Simulation summary

single Ni atom on freestanding 1T-HfS2 monolayer with two S vacancies at nearest sites on opposite faces / rev-vdW-DF2 on r2SCAN+rVV10 geometries (remark: not checked against measurements) / penetration barrier through the sheet from the landing site: 1.25 eV
one Ga atom on a free-standing pristine PtSe2 monolayer with the octahedral 1T structure / r2SCAN+rVV10 (remark: not checked against measurements; a trap on the path costs more to leave) / penetration barrier through the sheet from the landing site: 1.46 eV